Calculated properties

Ga$_2$InF$_9$ [P321], absolute temperature 300 K by r²SCAN → κ$_L$ ∥ a (within one 100 nm grain) 2.5 W m⁻¹ K⁻¹, lattice thermal conductivity along the b axis within a single 100 nm grain 2.5 W m⁻¹ K⁻¹, c-axis lattice thermal conductivity of a single 100 nm grain 4.3 W m⁻¹ K⁻¹